DFT results

| Compound | Space group | System | Theory | Result |
|---|---|---|---|---|
| YCo4Sn6 | I-42m, No. 121 | (001) slab, 9.3 Å film | DFT-PBEsol | workfunction 4.65 eV |
| MnS2O6F2 | P-3, No. 147 | - | HISS | calculated band gap 7.29 eV |